HSE06 predicts that a vacancy on the O sublattice paired with a N-for-O substitution in theta-Al<sub>2</sub>O<sub>3</sub> (most favourable atomic arrangement for each defect charge) (remark: not checked against measurements) has a charge-state +1 relaxation volume, Fermi level pinned to the valence band edge of 3.4 Å^3, a relaxation volume (charge state +1, electron reservoir at the CBM) of 10.6 Å^3, a ∂E^f/∂ε<sub>biax</sub>, (001) plane, tensile ε > 0, q = +1, E<sub>F</sub> = VBM of 2 meV/% and a dE^f/dε under [100] uniaxial tension, charge state +1, E<sub>F</sub> = E<sub>V</sub> of -5 meV/%.

transition-state theory on ωB97M(2)//PBE0-D3(BJ) gives the gas-phase reaction SnMe3Et → SnHMe3 + C2H4 (remark: not checked against measurements) a lg(k∞/s⁻¹) at T = 200 °C of -24.6, a lg(k∞/s⁻¹) at T = 300 °C of -17.9 and a lg(k∞/s⁻¹) at T = 400 °C of -13.3.

LAK on r²SCAN geometries gives an O atom (bonded to 1 In, 1 Ga and 1 Zn; 3.96 Å from the defect) at an O vacancy holding one H (charge +1; as H on metal; the missing O was bonded to 1 In, 1 Ga and 1 Zn; nearest metals Zn at 1.8 Å, In at 2.0 Å, Ga at 2.8 Å, Zn at 3.0 Å and Zn at 3.3 Å) in a-InGaZnO<sub>4</sub> at a low density of 5.24 g/cm³ (remark: such values missed their lab check; a learned potential made the glass; the structure isn't a minimum in HSE06) a ¹⁷O NMR quadrupolar coupling parameter C_Q of 3.49 MHz.

PBE0-D3(BJ) on r²SCAN+rVV10 geometries predicts that one He atom in a-Si<sub>3</sub>N<sub>4</sub> (at one cell's limiting aperture, a ring window of 4 Si and 4 N atoms, centered 1.85 Å from the closest atom of the undeformed glass, nearest contact He–N 2.02 Å) (remark: not checked against measurements; a learned potential made the glass) has a permeation activation energy E<sub>P</sub> (maximum along the most favorable pathway through the glass, measured from the free gas) of 2.41 eV and an overall diffusion barrier along the optimal minimum-energy path (MEP) through the glass, referenced to the lowest-energy site of 2.25 eV.

HSE06 on r²SCAN geometries predicts that an O atom (bonded to 1 In, 2 Ga and 1 Zn at 1.90 to 2.51 Å) in amorphous indium gallium zinc oxide with an atomic ratio of In:Ga:Zn = 4:2:3 (melt-quench model no. 2, without defects) (remark: such values missed their lab check; a learned potential made the glass) has a ¹⁷O NMR quadrupolar coupling parameter C_Q of 2.28 MHz.

transition-state theory on rev-vdW-DF2//r²SCAN+rVV10 gives HfCl4 adsorbed on a full inhibitor layer of bis(dimethylamino)dimethylsilane (bound by SiMe2(NMe2)2 + H* → SiC4H12N* + C2H7N; 0.7 per nm²) on amorphous SiO<sub>2</sub> with a methylated surface, used as a model of SiOCH, having 2.8 Si-CH<sub>3</sub> and 1.4 OH per square nanometer (supercell area of 1.45 nm²) (remark: not checked against measurements; one patch of a glass that a learned potential made; the slab may have a lower form; with estimated vibrations) a log10 of the rate constant for non-dissociative desorption in s⁻¹ at 150 °C of 12.8.

PBE0-D3(BJ) gives the gas-phase reaction Al(NMe2)3 + HF → AlF(NMe2)2 + HNMe2 (remark: not checked against measurements) a molar enthalpy of reaction, Δ_rH_m, at 298 K of -97.3 kJ/mol and a ΔS of reaction at T = 298 K and p = 1 bar of 44 J/(mol K).

HSE06-D3(BJ)//r²SCAN+rVV10 gives the reaction Si2H5* + H* → SiH2* + SiH4(g) (elimination from an adsorbed fragment; the group's SiH3 leaves with the other site's H) at neighbouring atoms of two dimers in one row (Si-Si2H5 and Si-H) on Si(001)-(2×1):H surface, apart from the reacting sites (surface supercell of 2.36 nm²) (remark: not checked against measurements) a barrier height of 2.54 eV and an E<sub>a</sub>,rev (from adsorbed products) of 1.53 eV.

ωB97M-V//ωB97X-D3(BJ) gives cleavage of the IrHF<sub>2</sub>–H bond in gas-phase IrH<sub>2</sub>F<sub>2</sub> (remark: not checked against measurements) a bond dissociation energy at 0 K of 2.53 eV.

ωB97M-V without VV10//ωB97X-D3(BJ) predicts that gaseous HfHF2 (name: difluorohydridohafnium) has a permanent dipole moment (PDM) of 0.22 D.

harmonic transition-state theory on RPBE//rev-vdW-DF2 predicts that the reaction NH* → H* + N* on Mo(110) precovered with 7.1 NH per nm² (1.12 nm² cell) (remark: the layer rearranges into a higher form than its reference, and a lower one may exist; the layer has a lower arrangement that the search missed; the search may have missed a lower arrangement of the layer) has a log₁₀ of the forward rate constant k<sub>f</sub> (s⁻¹) at 200 °C of 1.8, a log₁₀ of the forward rate constant k<sub>f</sub> (s⁻¹) at 300 °C of 3.8 and a log₁₀ of the forward rate constant k<sub>f</sub> (s⁻¹) at 400 °C of 5.3.

CCSD(T)//ωB97X-D3(BJ) gives the gas-phase dissociative electron attachment e⁻ + VOF3 → VOF2⁻ + F (remark: not checked against measurements; some of this molecule's thresholds have a large triples correction) a reaction threshold energy from thermochemistry at 0 K of 3.04 eV.

r2SCAN predicts that an O atom (bonded to 1 In and 2 Ga; 3.18 Å from the defect) at an O vacancy (charge 0; the missing O was bonded to 1 In and 2 Ga; nearest metals Ga at 1.6 Å, Ga at 1.9 Å, In at 2.0 Å, Ga at 3.2 Å and In at 3.2 Å) in amorphous In-Ga oxide (In:Ga = 3:1) (remark: such values missed their lab check; a learned potential made the glass) has a ¹⁷O NMR quadrupolar coupling parameter C_Q of -3.91 MHz and an electric-field-gradient (EFG) asymmetry η of 0.64.

ωB97M-V/SMD//B3LYP-D4 gives H3PO4-induced splitting of NbO(OH)2-ONbO(OH)2 (Nb2O5 model cluster) at its Nb–O bond under aqueous conditions (3 additional explicit H₂O, etchant at 1 mol L⁻¹, path starting with binding of the new group at the metal center) (remark: this method missed its lab check; includes the metal's uptake of water; the metal may hold too few waters; forms with a further bridge, which can be much lower, were left out) a reactant-complex free energy at 25 °C, referenced to the free reactants of 9.5 kJ/mol, a free energy of the Nb–O bond-forming transition state TS1 relative to the isolated reactants at 25 °C of 13.7 kJ/mol, a free-energy difference at 25 °C (first intermediate, with the bond intact and a non-water entering group attached to the metal, minus separated reactants) of -6.4 kJ/mol, a Gibbs free energy of the second intermediate (bond intact, new non-water ligand on the metal) relative to the separated reactants at 25 °C of -47.1 kJ/mol, a relative free energy of TS3 (2 H transfers, 25 °C, isolated reactants = 0) of -25.0 kJ/mol and a Gibbs energy ΔG at 25 °C of the third intermediate referenced to the separated reactants (uncleaved bond, new ligand other than water at the metal centre) of -30.0 kJ/mol.

r²SCAN+rVV10 predicts that a surface O atom (bonded to H and Hf, and to Hf of the adsorbate; 0.9 Å below the adsorbate-free surface's top heavy atom) beside the adsorbed product of the step O-HfCl3* + H2O → O-HfCl2(OH)* + HCl (earlier: HfCl4 binds at O-H and loses Cl as HCl) on a-HfO<sub>2</sub> functionalized with OH at 6.7 groups/nm² (surface coverage 0.84 nm⁻²) (remark: one small patch, and a learned potential made the glass; the product may have lower forms) has an internuclear distance of the oxygen-hydrogen bond of 0.96 Å, an internuclear distance of the oxygen-hafnium bond of 2.18 Å and a r(O_surf–Hf_ads) of 2.08 Å.

HISS predicts that a Si dangling-bond center (•Si≡N3) with its Si replaced by Sb near the interface between SiO<sub>2</sub> and the underlying Si<sub>3</sub>N<sub>4</sub> (d<sub>int</sub> = 6.8 Å (in a-Si<sub>3</sub>N<sub>4</sub>, from interface #1)) (remark: one site in one model; the glass itself may hold the carrier; the same calculation in HSE06 missed its lab check) has a (+1/0) charge transition level above the a-Si<sub>3</sub>N<sub>4</sub> VBM of 0.50 eV.

harmonic transition-state theory on rev-vdW-DF2 gives the reaction CH2NH2* → CH2NH* + H* on Ru(10-15) (remark: this method missed its lab check on barriers) a log₁₀ of the forward rate constant k<sub>f</sub> (s⁻¹) at 200 °C of 4.2, a log₁₀ of the forward rate constant k<sub>f</sub> (s⁻¹) at 300 °C of 5.7, a log₁₀ of the forward rate constant k<sub>f</sub> (s⁻¹) at 400 °C of 6.9 and a log10 of the reverse reaction rate per site in s⁻¹ at unit coverages and 300 °C of 2.1.

HSE06 on r²SCAN+rVV10 geometries gives Gd in place of Hf paired with a vacancy of O at the 180° domain wall on (010) in polar orthorhombic (Pca21) Hf0.5Zr0.5O2 (with the tetragonal pattern reversed and the polar layers in register, which is locally Pbca, cations ordered in planes that alternate along c, charge +1, defect at (0, 0, 0) and (0.25, -0.25, -0.25) of the non-polar parent's cell, 3-fold O site, one defect per 53 Å² of wall, wall moving with oxygen crossing the cation plane) (remark: not checked against measurements; the defect partly reverses its neighbours; the defect changes its form as the wall passes; a layer can be half reversed, so the wall's places are only nominal; the defect's form is only metastable; a well on the path isn't counted; uncorrected for its images' field, which can attract the wall) an easier-direction activation barrier for a domain-wall step across the defect of 1.163 eV, an energy barrier for the DW to step through the point defect, hard direction of motion of 1.321 eV, an overall DW propagation barrier across the defect site (easier direction) of 1.365 eV and an overall barrier to wall passage through the defect, higher-barrier direction of 1.613 eV.

B3LYP-D4/C-PCM with 12 explicit outer waters predicts that [Ni(C<sub>3</sub>H<sub>3</sub>O<sub>4</sub>)(H<sub>2</sub>O)<sub>4</sub>]+ in water (octahedral, triplet, ligand bound by 2 carboxyl O, protonated at carboxyl O; ligand, in any protonation state: malonate) has an average distance from nickel to the coordinated carboxyl oxygen of 2.056 Å, a mean Ni–O(aqua) distance of 2.099 Å, a number of H-bonds donated to outer-shell waters of 9 and a number of hydrogen bonds accepted from outer-sphere water molecules of 4.

ωB97X-D3(BJ) gives gaseous W(NH2)3⁺ (triplet, cation of: triamidotungsten) (remark: a ground state's spin is unsure) an E<sub>ZPE</sub> of 2.093 eV.

r²SCAN-D4//ωB97X-D3(BJ) gives the gas-phase dissociative ionization e⁻ + SiMe(NMe2)2 → Si(NMe2)2 + CH3⁺ + 2 e⁻ (remark: not checked against measurements) a reaction threshold energy from thermochemistry at 0 K of 11.95 eV.

ωB97M-V//ωB97X-D3(BJ) predicts that gaseous ZnEt(NCO) (name: ethyl(isocyanato)zinc) has a Zn 4s contribution to the orbital occupied by the extra electron at the optimized anion geometry of 46 %, a C 2p contribution to the orbital occupied by the extra electron at the optimized anion geometry of 14 %, a C 2s contribution to the orbital occupied by the extra electron at the optimized anion geometry of 5 %, a contribution from outside the free atoms' occupied shells to the extra electron's orbital in the optimised anion of 28 % and an rms radius of the anion orbital holding the extra electron after geometry relaxation of 2.3 Å.

r2SCAN predicts that a substrate-free layer, 0.66 nm thick, parallel to the (111) plane of Rh [Fm-3m, cubic] (3 atomic planes, ordered array of 8 H adatoms per nm² on the upper surface, at 300 K, current flow in the [10-1] direction) (remark: not checked against measurements; magnetic here, unlike the bulk, perhaps spuriously; functionals differ widely on its moments) has a ballistic conductance per unit width at E − E<sub>F</sub> = -0.2 eV of 15.1 G₀/nm, a ballistic conductance per unit width at E − E<sub>F</sub> = -0.1 eV of 15.0 G₀/nm, a ballistic conductance per unit width at E − E<sub>F</sub> = +0.1 eV of 14.4 G₀/nm and a ballistic conductance per unit width at E − E<sub>F</sub> = +0.2 eV of 14.4 G₀/nm.

r²SCAN+rVV10 gives the B_Al–Sc_Al defect pair at the (10-10) 180° domain wall in wurtzite AlN (m-plane IDB*, defect in the 0 charge state at (0.333, 0.667, 0) + (-0.333, 0.333, -0.5), nonpolar parent setting, areal density 1/(93 Å²)) (remark: not checked against measurements) a defect–domain-wall binding energy (positive = attractive) of 0.129 eV and an abs(E<sub>domain</sub> 1 − E<sub>domain</sub> 2) of the defect of 0.086 eV.